First-principles data

Q: What does r2SCAN-D4//ωB97X-D3(BJ) give for the gas-phase dissociative ionization e⁻ + PtMe2(PMe3) → PtMe2 + PMe3⁺ + 2 e⁻ (remark: not checked against measurements)?
A: The thermochemical reaction threshold ΔE(0 K) is 9.32 eV.

Q: What does GGA-PBEsol give for the band of the O-H stretch of OH bonded to Al (2 modes per cell) at the reacting site before the step Al-O-H* + Hf(NMe2)4 → Al-O-Hf(NMe2)3* + HNMe2 (earlier: AlMe3 monomer binds at O-H and loses Me as CH4, then H2O replaces the grafted group's Me with OH, releasing CH4 (twice)) on alpha-cristobalite SiO<sub>2</sub> (101) surface carrying 4.9 × 10¹⁴ single silanols/cm² (cell covering 1.6 square nanometres) (remark: not checked against measurements)?
A: The infrared intensity I<sub>⊥</sub> (per cell, field perpendicular to the surface plane) is 54 km/mol.

Task: estimate the r²SCAN result for an O atom (neighbours Zn at 1.90 Å (which has 4 O), Zn at 1.91 Å (4 O), Zn at 1.96 Å (4 O), In at 2.17 Å (6 O)) in indium zinc oxide (amorphous, 1 In per 3 Zn) (defect-free, melt-quenched sample 5) (remark: not checked against measurements; a learned potential made the glass).
Answer: initial-state oxygen 1s core-electron binding energy minus its mean value in the film without defects 0.37 eV

Q: What does r²SCAN give for an O atom (bonded to 4 Zn; 3.30 Å from the defect) at interstitial H (charge -1; as H on metal; nearest metals Zn at 1.6 Å, Zn at 1.6 Å, Zn at 2.8 Å, Zn at 2.9 Å and Zn at 3.2 Å) in amorphous Ga-Zn oxide (Ga:Zn = 1:5) (remark: such values missed their lab check; a learned potential made the glass; usually not the lowest form at this charge; includes a lasting rearrangement of the glass)?
A: The ¹⁷O NMR quadrupolar coupling parameter C_Q is 2.41 MHz and the EFG asymmetry parameter η is 0.76.